Simulation summary

1. F-capped Si(111) with F bonded 1:1 to the top-layer Si atoms, surface F atom (bonded to Al of the adsorbate; level with the adsorbate-free surface's top heavy atom) beside reacted AlMe2Cl (turned into C2H6AlClF (with F from the slab, on Si)), surface coverage 0.87 nm⁻²: r2SCAN ΔSCF on r2SCAN+rVV10 geometries (remark: its lab check passed, but had no case like this; an idealized termination; other products may be lower) core-level F 1s binding energy (from the vacuum level of the adsorbate-free surface, calibrated to one measured line) 690.82 eV
2. the aqueous cleavage of the Si-O bond of Si(OSiH3)2F-OSiH3 (a cluster model of SiO2) by water (helped by acetic acid), 3 further explicit waters, etchant at 1 mol/L, associative path: ωB97M-V/C-PCM//B3LYP-D4 (remark: this method missed its lab check) Gibbs energy barrier at 25 °C (largest rise from the reactants or any minimum reached first) 75.9 kJ/mol, log10 of the Eyring rate per bond in s⁻¹ (25 °C, 1 mol/L of etchant) -0.5
3. amorphous Ga-Zn mixed oxide with a molar Ga-to-Zn ratio of 2:1, Zn atom (bonded to 3 O and 1 H; to 4 O without the defect; 1.97 Å from the defect) at an O vacancy holding two H (charge 0; as two H on metals; the missing O was bonded to 2 Ga and 1 Zn; nearest metals Ga at 2.0 Å, Zn at 2.0 Å, Ga at 2.3 Å, Ga at 3.2 Å and Ga at 3.2 Å): r2SCAN (remark: not checked against measurements; a learned potential made the glass; with the core hole its sign may differ) initial-state Zn 1s binding-energy shift (relative to its element's mean in the defect-free film) 0.43 eV, initial-state Zn 1s binding-energy shift (relative to the same atom without the defect) 1.30 eV
4. substrate-free Hf₀.₅Zr₀.₅O₂ film 8 cation layers thick, cut parallel to the (011) plane of the monoclinic P21/c crystal, alternating Hf and Zr planes, 3 HF adsorbed per 38 Å² cell on each surface: r2SCAN+rVV10 (remark: not checked against measurements; sensitive to the arrangement of H) magnitude of the difference between its faces' vacuum levels 0.06 eV, change in ionisation energy from the bare film (from the bulk band edge, mean of both faces) 1.53 eV
5. the first intermediate in the aqueous cleavage of the Ge-N bond of GeF3-NHGe(OH)3 (a cluster model of the oxidised surface of a nitride of Ge) by HF, 3 further explicit waters, etchant at 1 mol/L, associative path; at this point: adduct: B3LYP-D4/C-PCM Ge-N distance (bond to the leaving group) 1.815 Å, Ge-O distance (new bond) 1.968 Å, angle between the new bond and the bond to the leaving group 96 degrees
6. the reaction NiCpN* → NiN* + (Cp)* on Al-terminated NiAl(100): harmonic transition-state theory on r2SCAN+rVV10//rev-vdW-DF2 (remark: the same calculation in rev-vdW-DF2 missed its lab check on barriers; no saddle, and the path may rise further) log10 of the forward rate constant in s⁻¹ (200 °C) 9.4, log10 of the forward rate constant in s⁻¹ (300 °C) 10.0, log10 of the forward rate constant in s⁻¹ (400 °C) 10.5, log10 of the backward rate constant in s⁻¹ (300 °C, per site at unit coverages) 7.5
7. amorphous In-Zn mixed oxide with a molar In-to-Zn ratio of 1:2, O atom (of a hydroxyl; neighbours In at 2.10 Å (which has 6 O), Zn at 2.11 Å (4 O), Zn at 2.43 Å (5 O); H at 0.968 Å; 0.97 Å from the defect) at interstitial H (charge +1; as a hydroxyl; nearest metals Zn at 2.5 Å, In at 2.6 Å, Zn at 2.6 Å, Zn at 2.6 Å and In at 3.0 Å), spectrum broadened by 1 eV, photon energies calibrated using the experimental ZnO peak: LAK with a full core hole on r2SCAN geometries (remark: not checked against measurements; a learned potential made the glass; includes a lasting rearrangement of the glass) peak cross-section of the O K-edge absorption (1st of 3 peaks) 1.57 Mb, peak cross-section of the O K-edge absorption (2nd of 3 peaks) 0.76 Mb, peak cross-section of the O K-edge absorption (3rd of 3 peaks) 0.58 Mb
8. Ni2Si (Pnma), randomly placed F atoms on Ni sites, 6.2 per 100 lattice sites, or 9% of the Ni sites: PBEsol (remark: many defects may have changed form on relaxing) density of states at the Fermi level 0.40 states/(eV atom)
9. potassium tantalum oxide (#221), cubic perovskite phase, loaded in tension along [111] under uniaxial-stress conditions: r2SCAN (remark: run without spin, though a magnetic state lies lower at the highest stress; past the first instability in r2SCAN) true tensile stress (at 15% tensile strain) 36.7 GPa, true tensile stress (at 17.5% tensile strain) 42.0 GPa, true tensile stress (at 20% tensile strain) 46.9 GPa, true tensile stress (at 22.5% tensile strain) 51.6 GPa, true tensile stress (at 25% tensile strain) 55.9 GPa, true tensile stress (at 27.5% tensile strain) 59.8 GPa
10. amorphous In-Ga mixed oxide with a molar In-to-Ga ratio of 3:1, O atom (neighbours Ga at 1.81 Å (which has 4 O), In at 2.09 Å (6 O), In at 2.13 Å (5 O)), quenched structure 6, no defects, broadening of 1 eV, energy axis shifted so the ZnO peak matches experiment: LAK with a full core hole on r2SCAN geometries (remark: such values missed their lab check; a learned potential made the glass) peak energy of the O K-edge absorption (5th of 5 peaks) 547.0 eV
11. Ge(111) with a full layer of H, one on each top Ge atom, etch step I(g) → I (on its neighbour Ge), with the surface's Ge-Ge parted (the first reaction of I• near the Ge-Ge back bond of (*Ge)GeI3; once the site has reacted with 2 HI), 1.25 nm² supercell: rev-vdW-DF2//r2SCAN+rVV10 (remark: r2SCAN+rVV10 missed its lab check on barriers; a barrierless path may exist; another bond may react more easily; its electronic state is in doubt; semilocal DFT tends to lower or remove radicals' barriers; without the halogen atom's spin-orbit coupling) transition-state energy (relative to the separated reactants) -0.78 eV
12. GaN (P63mc), Ti on Ga's site at the threading edge (a-type) dislocation, Burgers vector 1/3⟨11-20⟩, line along [0001], glide plane (1-100), core structure: 8 ring, one defect per 10.4 Å of line: HSE06 on r2SCAN geometries (remark: the same calculation in r2SCAN missed its lab check in Si; the clean core has a lower form, which was corrected for; the core shifts or is rebuilt, so it depends on the defects' spacing) binding energy to the dislocation (positive if they attract, charge +1) 0.89 eV
13. HNMe2 adsorbed on bare α-Al2O3(1-102), molecularly adsorbed at 0.82 per nm²: rev-vdW-DF2//r2SCAN+rVV10 adsorption energy (negative if bound) -1.87 eV
14. CH3N(C)CH2C(CH3)O adsorbed on Ni(111): rev-vdW-DF2 shortest bond from adsorbate C to surface Ni 1.82 Å, shortest bond from adsorbate O to surface Ni 1.94 Å, longest C-N bond length within the adsorbate 1.47 Å, longest C-C bond length within the adsorbate 1.56 Å, C-O bond length within the adsorbate 1.37 Å
15. Ru substituting for Al at the coincidence interface of Al-terminated θ-CuAl2(001) with Ti(0001), one solute atom per 1.08 nm², matched at 3:15 surface cells, rotated by 15°, Ti strained by 0.1% and -3.6%: RPBE (remark: not checked against measurements; an idealized interface, with no sites tried inside the Ti; the partner has distorted; the interface was relaxed in a higher electronic state) segregation energy from a substitutional site in bulk CuAl2 (negative if bound) (most stable site) -1.07 eV
16. gas-phase reaction Ni(MeCp)2 + HF → Ni(MeCp)F + MeCpH: CCSD(T)//PBE0-D3(BJ) (remark: not checked against measurements; the program warned about an electronic state) reaction enthalpy at 298 K 82.4 kJ/mol
17. N-on-O substitutional defect near the amorphous HfO₂/amorphous InGa₃Zn₂O₈ heterointerface, 1.1 Å from interface 1 in a-HfO₂, coordinated by 3 Hf: r2SCAN (remark: one site in one model; one charge is only metastable; includes a wider rearrangement of the stack; not converged with the cell's size; the same calculation in HSE06 missed its lab check) transition level above valence band of amorphous InGa3Zn2O8 (+4/+3) 1.83 eV, transition level above valence band of amorphous InGa3Zn2O8 (+3/+2) 1.74 eV
18. rutile stannic oxide (#136), substitutional Rh on the Sn site (RhSn), charge +1, spin 1, about D2h symmetry, nucleus: O with 1 Rh at 1.96 Å and 2 Sn at 2.10 to 2.13 Å, 1.96 Å from the atom with the most spin, mean of 4 alike: r2SCAN on HSE06 geometries (remark: the sign means little, as η is near 1) quadrupole coupling eQVzz/h of ¹⁷O 5.10 MHz
19. interstitial O near the interface of orthorhombic Hf0.5Zr0.5O2(100) on amorphous SiO2, 1.0 Å into the amorphous SiO2 from interface 2, bonded to 1 O at charge +2, bonded to 1 Hf + 1 Si at charge -2, Fermi level at the VBM of orthorhombic Hf0.5Zr0.5O2, against O2 molecules: HISS (remark: one site in one model; includes a wider rearrangement of the stack; the defect moves or rebonds away from this site; its depth differs with its charge; not checked against measurements) formation energy (charge +2) -5.47 eV, formation energy (charge -1) 4.12 eV, formation energy (charge -2) 6.16 eV
20. OH-terminated amorphous InGaZnO₄ (6.9 OH nm⁻²), band of the O-H stretch of hydrogen-bonded OH bonded to Ga and In (the higher in wavenumber of 2 such; one mode per cell) at the reacting site after the step O-H* + MoO2Cl2 → O-MoO2Cl* + HCl, 1.2 nm² surface cell: PBEsol (remark: one small patch, and a learned potential made the glass; the product may have lower forms) mean length of the stretching bonds 1.001 Å
21. clean (111) surface of iridium, band of the rock of CH3 bonded to Si (mixed with the antisymmetric Si-C stretch of CH3 bonded to Si; the 2nd highest in wavenumber of 3 such; 2 modes per cell) at the reacting site before the step Cl* + SiMe3* → SiMe3Cl (earlier: SiMe3Cl dissociates at its bond to Cl), 1.0 nm² surface cell: r2SCAN+rVV10 (remark: not checked against measurements) infrared intensity (per cell, field normal to the surface) 0.0 km/mol
22. an extra Co atom in amorphous TeO2, charge +3, Fermi level at mid-gap, mean over cells' lowest sites: r2SCAN (remark: not checked against measurements; a learned potential made the glass) solution energy (against bulk Co) 0.61 eV, solution energy (against a free Co atom) -4.01 eV
23. α-quartz silicon dioxide, substitutional C on the O site complexed with Cu in an interstitial position (C_O–Cuᵢ), charge +2, spin 1/2, about C1 symmetry, nucleus: O with 2 Si at 1.58 to 1.64 Å, 2.81 Å from the atom with the most spin: HSE06 (remark: may be spin-contaminated) net p spin on the atom (in its PAW sphere) 0.032 electrons
24. disilicon dinitride oxide (#36), substitutional Sb on the Si site (SbSi), overall spin moment 1 μB when the defect charge is -2, 0 μB when it is -3, metastable arrangement when it is -3: r2SCAN (remark: one charge is never the lowest (negative U); the same atoms are lower as another defect; such values missed their lab check) emission width at 0 K (hole capture at charge -3) 0.56 eV
25. gaseous WO(CH3)3F: ωB97X-D3(BJ) dipole moment 0.26 D
26. hydrogen-terminated Si(001)-2×1 surface with SB steps in the rebonded configuration, reaction H* + H* → H2(g) (recombinative desorption) at the two atoms of the upper terrace's last dimer (Si-H and Ge-H), 4.73 nm² supercell: transition-state theory on rev-vdW-DF2//r2SCAN+rVV10 (remark: r2SCAN+rVV10 missed its lab check on barriers) log10 of the rate constant of crossing the barrier in s⁻¹ (400 °C) -0.9, log10 of the rate constant of crossing the barrier in s⁻¹ (600 °C) 2.5, log10 of the rate constant of crossing the barrier in s⁻¹ (800 °C) 4.5, log10 of the rate constant of crossing the barrier in s⁻¹ (1000 °C) 6.0
27. Li/B co-doped zinc-blende ZnO (4.17% Li and 4.17% B, as fractions of cation sites), no applied stress, one SQS realization with cell contents Zn₄₄Li₂B₂O₄₈: r2SCAN+rVV10 effective coordination number of O 3.5, mean bond length of O 1.882 Å
28. (0001) face of hexagonal-phase La₂O₃ after hydroxylation, with OH at an areal density of 10.0 nm⁻², O atom (bonded to C; accepting 3 H bonds from O) of intact adsorbed hexafluoroacetylacetone (enol), surface coverage 0.83 nm⁻²: HSE06 ΔSCF on r2SCAN+rVV10 geometries (remark: not checked against measurements; one of several forms of this termination; the surface is metastable, as it has a lower form; a bond of the surface opens; a little less sure, as it converged slowly) core-level O 1s binding-energy shift (relative to O bonded to C in gaseous Hhfac) -4.32 eV
29. amorphous In-Ga-Zn oxide (In:Ga:Zn = 5:1:6), O atom (bonded to 1 In and 2 Zn; 3.54 Å from the defect) at interstitial H (charge +1; as a hydroxyl; nearest metals In at 2.6 Å, In at 2.6 Å, Zn at 2.7 Å, Zn at 2.7 Å and In at 3.0 Å): LAK on r2SCAN geometries (remark: such values missed their lab check; a learned potential made the glass) quadrupole coupling C_Q of ¹⁷O 3.62 MHz
30. aqueous-phase Zr–N bond scission by F⁻ in the model cluster Zr(OH)₃-NH₂ for the oxidised surface of zirconium nitride, 1 M etchant, 3 more waters treated explicitly, bond from the metal to the incoming group forms first: LC-ωPBE-D3(BJ)/SMD//B3LYP-D4 (remark: this method missed its lab check; includes the metal's uptake of water; the metal may hold too few waters) Gibbs energy of the first transition state relative to the separated reactants (Zr-F forms, 25 °C) -45.3 kJ/mol
31. monoclinic hafnium dioxide, substitutional C on the O site complexed with substitutional Ca on the Hf site (CO–CaHf), ground-state configuration in each charge state: HSE06 (remark: the supercell may bias an open shell's anisotropy; not checked against measurements) lowest principal value of the elastic dipole (positive if it expands the crystal) (charge -1, Fermi level at the valence band top) 5.7 eV, middle principal value of the elastic dipole (positive if it expands the crystal) (charge -1, Fermi level at the valence band top) 14.8 eV, highest principal value of the elastic dipole (positive if it expands the crystal) (charge -1, Fermi level at the valence band top) 23.2 eV
32. the first transition state in the aqueous cleavage of the Si-O bond of Si(OSiH3)(OH)2-OSiH3 (a cluster model of SiO2) by OH⁻, 6 further explicit waters, etchant at 1 mol/L, associative path; at this point: Si-O forms and H transfer: B3LYP-D4/C-PCM Si-O distance (bond to the leaving group) 1.678 Å, magnitude of the imaginary frequency 190 cm-1, Si-O distance (forming bond) 2.398 Å, angle between the forming bond and the bond to the leaving group 174 degrees